Simulation summary

Sn3AuSe2 (P4/nmm, tetragonal); hybrid DFT (HSE06); calculated energy gap: 0.00 eV